Calculated properties

r2SCAN gives kesterite Ag2ZnGeS4 in I-4, no. 82 a density of 4.65 g/cm³ and an energy above competing phases of -18 meV/atom. In the lab, Ag2ZnGeS4 (tetragonal) shows a density of 4.6799 g/cm³ (calculated from X-ray cell).

ensemble Monte Carlo (on r2SCAN's valleys corrected by HSE06, with an input set by hand) gives Be2Ge2AsP3 in C2 (bands: hse06, direction: fastest, kelvin: 300, field: 100, length: 50, mass: 0.175, alpha: 0.4) (remark: with an input chosen by hand) an electron mobility along the field by Monte Carlo of 1600 cm²/(V s).

HSE06 gives Cu2HgSiS4 in Pmn21, no. 31 a calculated band gap of 1.7 eV.

r2SCAN+rVV10 gives MgMnGa4Se8 in P-4 a shear modulus of 22 GPa and a Young's modulus of 55 GPa.

r2SCAN+DMFT at 600 K with a fixed double counting gives L10 MnAl a resistivity's change with a tenth of the assumed scattering rate of 7 %, a paramagnet's power factor at 600 K by DMFT of 0.0 μW/(cm K²) and a paramagnet's electronic thermal conductivity at 600 K by DMFT of 9.6 W/(m K).

r2SCAN+rVV10 predicts that Ba2Zr7O16 in R-3, no. 148 has a bulk modulus of 191 GPa.

r2SCAN+rVV10 gives In4GeSb2Te in I-42m, no. 121 a density of 5.60 g/cm³, an energy above competing phases of 6 meV/atom and a cohesive energy of 3.05 eV/atom.

the bands' velocities (r2SCAN, with PBEsol's spin-orbit correction) predicts that ZrAuZn2 in Cmcm, no. 63 has a plasma energy in r2SCAN of 4.42 eV.

r2SCAN gives a (401)-oriented Sr2Ni surface in C2/m, no. 12 a work function of 2.6 eV.

r2SCAN predicts that Pr2Au3Sb in Pmm2, no. 25 has a ratio of the second-greatest to the greatest of the three principal plasma energies of 0.88, a share of sunlight that a flat surface absorbs of 48 %, a transmittance of daylight through a film 200 nm thick of 0.00 %, a plasmonic quality −ε1/ε2 at 555 nm of 0.00, a reflectance at 555 nm of 47 % and a contrast of the reflectance between polarisations at 555 nm of 20 points.

HSE06 with spin-orbit coupling predicts that Y2TeSe2 in Immm, no. 71 has an inversion energy by HSE06 (negative if inverted) of 2.45 eV, a band gap by HSE06 with spin-orbit coupling of 1.91 eV and a topological band gap by HSE06 of 0.00 eV.

r2SCAN predicts that ErNi2Si2 in I4/mmm, no. 139 has a plasma energy in r2SCAN of 5.16 eV, a resistivity at 300 K of a square wire 8 nm wide in r2SCAN of 19.1 μΩ cm, a phonon-limited resistivity at 77 K by Ziman's formula in r2SCAN of 2.36 μΩ cm, a Drude lifetime of the electrons at 300 K in r2SCAN of 11.0 fs, a rise of the phonon-limited resistivity with temperature at 300 K in r2SCAN of 0.379 % per K and a ratio of the highest to the lowest resistivity by direction of 1.77.